Computed values

formula & symmetry & case & functional & calculated direct gap E$_{g}$,dir [eV] \\
\hline
LiAgIn$_{2}$Se$_{4}$ & No. 82 & +2% biaxial strain parallel to (100), zero out-of-plane strain & AM05 & 0.890 \\
CClN & No. 107 & - & r2SCAN+rVV10 & 6.157 \\
CaMgPH & No. 166 & - & DFT-LDA & 2.171 \\
NaAlSe$_{2}$ & No. 140 & - & optPBE-vdW & 2.507 \\
CTe$_{2}$ & No. 64 & - & DFT-LDA & 1.119 \\
BaLi$_{4}$Sb$_{2}$ & No. 166 & +6.75% shear deformation between [0001] and [11$\bar{2}$0] & TASK & 2.294 \\
C$_{8}$H$_{6}$S$_{2}$ & No. 14 & - & optB88-vdW & 2.592 \\
In$_{2}$Ti$_{2}$O$_{7}$ & No. 12 & +2% biaxial strain parallel to (001), zero out-of-plane strain & B1WC & 4.366 \\
SrCaMgPAs & No. 36 & +3.6% biaxial strain parallel to (100) & DD-PBE0 & 1.755 \\
CuInSi$_{2}$O$_{6}$ & No. 146 & +0.5% biaxial strain parallel to (0001) & PBEsol+D3 & 0.588 \\
ordered AlP$_{0.25}$As$_{0.75}$ & No. 38 & lattice fixed to that of Ga$_{4}$PAs$_{3}$ & HSE & 2.189 \\
MgGa$_{2}$SSe$_{3}$ & No. 1 & uniaxial strain ε = +1% along [001] & SCAN & 2.540 \\
Cs2LiYI6 & Fm-3m & - & vdW-DF3-opt1 & 2.907 \\
Nb$_{2}$Sn$_{3}$S$_{10}$ & No. 12 & +3% shear deformation between [010] and [100] & HSE06+D3(BJ) & 0.863 \\
HfWO$_{5}$ & No. 12 & uniaxial strain ε = +1% along [001] & r²SCAN & 2.541 \\
Y2ScGaN4 & C2/m & - & LAK & 1.968 \\